At the MACE-MPA-0 (machine-learned potential) level, TaInO2 (R-3m) shows a lowest optical phonon at the zone centre (negative if imaginary) of 46.01 cm⁻¹.

At the MACE-MPA-0 (machine-learned potential) level, Hf3TiN4 (P4/mmm) shows a formation energy of -1.8 eV/atom.

At the HSE06+D3(BJ) level, titanium(IV) selenide (TiSe2) (R3m) shows a lowest optical phonon at the zone centre (negative if imaginary) of 106.0 cm⁻¹.

At the r²SCAN+rVV10 level, GeBi2Se4 (R-3m) (at 1 GPa) shows a lattice constant a of 4.070 Å, a lattice constant c of 38.59 Å, a density of 7.255 g/cm³, a mean distance to the nearest neighbour of 2.825 Å, a shortest distance from Se to its first shell of neighbours of 2.814 Å and a longest distance from Se to its first shell of neighbours of 3.065 Å.

At the MACE-MPA-0 (machine-learned potential) level, Ru2Co3 (C2/m) shows a volume of 12 Å³/atom.

According to r²SCAN+SOC, D019 Fe3Ga (+1.6% uniaxial strain along [0001]) has a density of states within about 0.2 eV of the Fermi level of 0.528 states/eV per atom, a largest spin moment on one atom of 2.511 μB and a largest orbital moment on one atom, in size of 0.044 μB. In experiments on unstrained Fe3Ga (Fm-3m), the ordered moment is 2.18 μB (for Fe, 298 K, site D).

At the LAK level, Mg2SeTe (R3m) shows a volume of 30 Å³/atom.

At the DFT-LDA level, 2H-tungsten telluride (-0.8% uniaxial strain along [0001]) (remark: without LO-TO splitting) shows a highest zone-center phonon frequency of 248 cm-1.

According to HSE06+D3(BJ), In3GaTeSeS2 (Cm) has a formation energy of -0.6 eV/atom.

At the WC level, BaLaIn2 (P4/mmm) shows a density of states within about 0.2 eV of the Fermi level of 0.734 states/eV per atom and a mean Fermi velocity of 3.974 10⁵ m/s.

At the hybrid DFT (HSE06) level, Mg2Pb3S3Se2 (R-3m) (+2% biaxial strain in the (10-10) plane, other dimensions held) shows a lowest optical phonon at the zone centre (negative if imaginary) of 26.18 cm⁻¹.

At the r²SCAN-L level, Hf2TaV3N6 (R32) (remark: doubtful: it includes the strain energy of another functional's geometry) shows a formation energy of -1.3 eV/atom.

At the DFT (PBEsol) level, Hg3STe2 (Cc) shows a bulk modulus of 47 GPa.

At the r²SCAN+D3(BJ) level, TiGeO4 (I-4m2) shows a calculated band gap of 2.8 eV.

According to r²SCAN+D4, Na3TeF (Pm-3m) (+3.6% uniaxial strain along [111], other dimensions held) has a static dielectric constant of 10.

At the PET-OMat-S (machine-learned potential) level, LaPdZn2Al (Imm2) shows a volume of 20 Å³/atom.

At the hybrid DFT (HSE06) level, RbSnAs (R3m) shows a mean electron effective mass of 0.10 m_e.

According to DFT (r2SCAN), lithium gallium ditelluride (LiGaTe2) (P3m1) has a formation energy of -0.5 eV/atom.

At the DFT (r2SCAN) level, HfAl (Cmcm) (on the lattice of HfNi) shows a calculated band gap of 0.0 eV.

At the DFT (PBEsol) level, Ca2SeH2 (P-3m1) shows a bulk modulus of 48 GPa.

According to MACE-MPA-0 (machine-learned potential), Sr2PtO4 (Cmmm) has a bulk modulus of 83 GPa.

At the SevenNet-0 (machine-learned potential) level, NbRh2 (P6_3/mmc) shows a shear modulus (Hill average) of 24.32 GPa, a Young's modulus (Hill average) of 70.45 GPa, an elastic constant C11 of 290.0 GPa, an elastic constant C12 of 246.4 GPa, an elastic constant C13 of 171.8 GPa and an elastic constant C33 of 296.2 GPa.

According to DFT-LDA, magnesium metasilicate (MgSiO3) (Ibam) has a calculated band gap of 4.2 eV. In the lab, MgSiO3 (enstatite, Pbca) shows a band gap of 8.8 eV (300 K, normal-incidence specular reflectance).

At the EAM (force field) level, L12 trinickel aluminide (+2.4% biaxial strain in the (110) plane) (remark: without LO-TO splitting) shows a highest zone-center phonon frequency of 372 cm-1.

According to DFT-LDA, TaNiSi (P-6m2) has a density of states within about 0.2 eV of the Fermi level of 0.503 states/eV per atom and a mean Fermi velocity of 2.620 10⁵ m/s.

At the PET-MAD-S 1.6+D3(BJ) (machine-learned potential) level, Ga2Al4P3Sb3 (P-4m2) shows a bulk modulus of 65 GPa.

According to PBEsol+DMFT, CsLiMnTe2 (I-4m2) (remark: not the ground state) has a largest lasting moment of a d shell in the paramagnet of 4.814 μB and a largest instantaneous moment of a d shell of 4.833 μB.

At the hybrid DFT (HSE06) level, Ir2In2B (Immm) shows a calculated band gap of 0.0 eV.

According to DFT (r2SCAN), Ag2Au2Al (C2/m) has a density of states within about 0.4 eV of the Fermi level of 0.250 states/eV per atom and a highest zone-centre vibration of the computed cell of 223.6 cm⁻¹.

At the hybrid DFT (HSE06) level, γ-TiCu (+3% biaxial strain in the (110) plane) shows a density of states within about 0.2 eV of the Fermi level of 0.476 states/eV per atom, a mean Fermi velocity of 4.695 10⁵ m/s, an energy relative to the unstrained cell of 21.09 meV/atom and a mean in-plane stress, positive in tension of 7.378 GPa.

According to DFT (r2SCAN), NaLi3Sr2Te4 (Cm) has a density of 3.985 g/cm³, a mean distance to the nearest neighbour of 2.963 Å, a lattice constant a of 17.62 Å, a lattice constant b of 4.742 Å, a lattice constant c of 8.226 Å and a β of the conventional cell of 117.8 °.

At the DFT (PBEsol) level, CdSbO2Cl (P2_1/m) shows a mean electron effective mass of 0.74 m_e.